{"compound": "Ge-I", "system": "substitutional N atom paired with a substitutional Si atom, at the measured lattice, charge 0, spin 1/2, about Cs symmetry, nucleus: Ge with 3 Ge at 2.44 to 2.45 Å, with the most spin", "method": "HSE", "remark": "the isotropic part lacks core polarization", "smallest-magnitude principal value of the ⁷³Ge hyperfine tensor [MHz]": -131, "⁷³Ge principal hyperfine coupling constant of intermediate magnitude [MHz]": -132, "principal ⁷³Ge HFCC of greatest magnitude [MHz]": -201}
{"compound": "amorphous In-Ga-Zn oxide (In:Ga:Zn = 2:3:1)", "system": "O atom (bonded to 1 In and 2 Ga; 3.36 Å from the defect) at interstitial H (charge +1; as a hydroxyl; nearest metals Zn at 2.3 Å, Ga at 2.6 Å, In at 2.6 Å, In at 2.7 Å and Ga at 2.9 Å)", "method": "LAK on r2SCAN geometries", "remark": "such values missed their lab check; a learned potential made the glass", "C_Q(¹⁷O) [MHz]": 4.50}
{"compound": "tetragonal rutile SnO2", "system": "Y-for-Sn substitution, charge +1, spin 1, about C2v symmetry, nucleus: O with 2 Sn at 2.04 Å and 1 Y at 2.18 Å, 3.01 Å from the atom with the most spin, mean of 2 alike", "method": "HSE", "remark": "the sign means little, as η is near 1", "¹⁷O quadrupole coupling constant [MHz]": 4.70, "quadrupolar asymmetry parameter η_Q": 0.93}
{"compound": "Na-substituted perovskite KTaO3 (4 Na on K sites per 8 formula units)", "system": "one quasi-random cell, stress-free, space group Pmmm, pseudocubic axes a ≤ b ≤ c, single domain at 0 K and fixed strain", "method": "LDA", "remark": "the same calculation in r2SCAN+rVV10 missed its lab check; functionals give different space groups; the soft mode is very sensitive to the pseudopotentials", "effective dielectric constant along the a axis over a ±1 MV/cm field range": 183, "a-axis polarisation induced by a field of 1 MV/cm [μC cm⁻²]": 16.13, "energy stored per unit volume at 1 MV/cm in the a direction [J/cm³]": 5.49}
{"compound": "TiTaN2", "space_group": "I41/amd", "system": "interstitial F, most stable site, F next to 1 Ti and 2 Ta and 4 N, host N displaced off the lattice sites", "method": "r²SCAN", "remark": "the real crystal is probably full of vacancies, unlike this ideal one", "QTAIM atomic charge q(F) [e]": -0.83, "V_Bader(F) [Å3]": 8.6}
{"compound": "gaseous Al(vinyl)Cl2", "system": "name: dichloro(vinyl)aluminium", "method": "binary-encounter-Bethe (BEB) theory on G0W0 levels//ωB97X-D3(BJ)", "remark": "not checked against measurements", "electron-impact ionisation rate coefficient for Maxwellian electrons at kT = 2 eV [m³/s]": 2.7e-16, "electron-impact ionisation rate coefficient for Maxwellian electrons at kT = 3 eV [m³/s]": 2.6e-15, "electron-impact ionisation rate coefficient for Maxwellian electrons at kT = 5 eV [m³/s]": 1.9e-14, "electron-impact ionisation rate coefficient for Maxwellian electrons at kT = 10 eV [m³/s]": 1e-13}
{"compound": "α-GeSe", "space_group": "Pnma", "system": "Sc-for-Ge substitution, each chemical potential set to the energy per atom of the pure element", "method": "HSE", "remark": "a hybrid suits this metal reservoir poorly; not checked against measurements", "defect formation enthalpy with the Fermi energy at midgap [eV]": -2.78, "preferred defect charge q with the electron chemical potential at mid-gap [e]": 1, "formation energy E_f of the defect with charge +1 for a Fermi level at the top of the valence band [eV]": -3.46, "formation energy E_f of the defect with charge 0 for a Fermi level at the top of the valence band [eV]": -2.23, "formation energy E_f of the defect with charge -1 for a Fermi level at the top of the valence band [eV]": -0.92}
{"compound": "third intermediate, HF2⁻(aq) cleavage of Zr-O in Zr(OH)3-OZr(OH)3 (cluster model of ZrO2)", "system": "2 further explicit waters, etchant at 1 mol/L, a path on which the metal first binds the new group; at this point: with the bond whole and a new group other than water on the metal", "method": "B3LYP-D4/C-PCM", "d(Zr–O) for the bond to the leaving group [angstrom]": 2.220}